Calculated properties

[rev-vdW-DF2] the reaction CCHCO* → CCHC* + O* on Ir(100) (remark: this method missed its lab check): transition-state energy relative to the adsorbed reactant = 1.25 eV